Mg-Sc-Hf compound Mg3Sc4Hf (P4/mmm, No. 123), (110) slab, 4.5 Å thick by r²SCAN → avg. NN distance r_NN 2.989 Å, height difference between the highest and lowest nuclei in the film 2.241 Å, shortest interatomic distance 2.896 Å
Hf-Zn-In compound Hf3Zn2In, (101)-oriented slab, ~12 Å thick ({301} of the parent tetragonal lattice) by HSEsol → DOS within ~0.2 eV of E_F 0.768 states/eV per atom
SnGeSiO6 (P312), neutral O interstitial, 27-atom cell by r²SCAN → calculated largest energy gap near the Fermi level 2.347 eV, calculated HOMO-LUMO gap 2.347 eV
Ag2Cu3F8 (silver copper fluoride) (C2/m, No. 12), (110) slab, 15.3 Å thick by optPBE-vdW (remark: doubtful: it includes the strain energy of another functional's geometry) → surface formation energy 0.27 J m-2
Sn3CaGeO9 (C2, No. 5) by r²SCAN → E_form -1.91 eV/atom
Sr-Rh-Bi compound SrRhBi (P2_1/m, No. 11) by HSE06 (remark: doubtful) → calculated energy band gap 0.23 eV
Tl4InI5 (thallium indium iodide), (010)-oriented slab, ~10 Å thick by HISS → ionisation energy 5.41 eV
Be2H3BO5 (P1, No. 1), 2D form, 3 ML by r2SCAN+D3(BJ) (remark: doubtful) → vacuum work function 2.59 eV
Mo-Ni compound MoNi5 (P-62m, No. 189), vanadium-for-molybdenum substitution, 1 of 6 replaced by r²SCAN → a-axis lattice constant 4.354 Å, c-axis lattice parameter 4.056 Å, avg. dopant–NN distance (12 neighbors) 2.499 Å, relative change in mean atomic volume -0.683 %
CdHg3S4 (Pmn21), Au substituting for Cd, 1 in 4 by GGA-PBEsol → calculated HOMO-LUMO gap 0.000 eV
Ta-V-W compound TaV5W4 (P4/mmm, No. 123) by PET-MAD-S 1.6 (machine-learned potential) → E_form -0.12 eV/atom
ZrHf5C4N2 (P3m1, No. 156), C_{N}⁰ center (site 1 of 2), 48-atom host supercell by optB88-vdW → DOS within ~0.4 eV of E_F 0.174 states/eV per atom
Nb8Rh (I4/mmm), (110) surface, 13.7 Å film by r²SCAN → vacuum work function 4.58 eV
SnSeTe(110) surface (Pnma, No. 62), 7.8 Å thick by HSE06 → vacuum work function 4.90 eV
ScAlTa2O8 (P1) by r²SCAN (remark: doubtful) → m_e* 2.68 mₑ
tetragonal zircon BiVO4 (I41/amd), Si substituting for Bi, 1 in 6 by AM05 (remark: doubtful: it includes the strain energy of another functional's geometry) → energy of substitution 0.16 eV